Calculated properties

- LaRbSe4Si (P2_1): r2SCAN+rVV10 energy of formation -1.5 eV per atom
- Ag2Hf3 (I4/mmm): r²SCAN energy of formation 0.0 eV per atom
- C6H8N2S4 (P2_1/c): r2SCAN+rVV10 energy of formation 0.0 eV per atom
- BrCuO2Ra2 (R-3m): r2SCAN+rVV10 energy of formation -2.2 eV per atom
- CaO6OsTl2 (C2/m): r²SCAN energy of formation -1.5 eV per atom
- Ag2F8Sn (C2/m): r²SCAN energy of formation -1.9 eV per atom
- C6H8Cl3NO (P21/c): r2SCAN+rVV10 energy of formation -0.4 eV per atom
- HfIr2Sc (I4/mmm): r²SCAN energy of formation -1.1 eV per atom
- CuIrZr (Cmcm): r²SCAN energy of formation -0.6 eV per atom
- GaHfZn2Zr (Amm2): r²SCAN energy of formation -0.4 eV per atom
- Hf3CuN (Cmcm): r²SCAN energy of formation -0.9 eV per atom
- HgKNaSe2 (P2/c): r2SCAN+rVV10 energy of formation -0.9 eV per atom
- Fe8ScY3 (R3m): r²SCAN energy of formation 0.0 eV per atom
- BiNa2NdTe4 (P2/m): r2SCAN+rVV10 energy of formation -1.1 eV per atom
- Rb2Zn2F7 (Cmmm): r²SCAN energy of formation -2.5 eV per atom
- P2S6Sn2 (R-3): r2SCAN+rVV10 energy of formation -0.4 eV per atom
- SrPbMnBr6 (P-31c): r2SCAN+U+rVV10 energy of formation -1.5 eV per atom
- Cl6Cs3P (P2_1/c): r2SCAN+rVV10 energy of formation -1.7 eV per atom
- Na4NpSc3Se8 (R-3m): r²SCAN energy of formation -1.8 eV per atom
- Cr3O12Y2 (P-1): r²SCAN energy of formation -2.5 eV per atom
- CrH6MgNa2 (P4/mmm): r²SCAN energy of formation -0.2 eV per atom
- Ir3PtSc2Si4 (P-4m2): r²SCAN energy of formation -1.0 eV per atom
- MgCuAu4Zn2 (R-3m): r²SCAN energy of formation -0.3 eV per atom
- BiCa3P (P2_1/m): r2SCAN+rVV10 energy of formation -1.1 eV per atom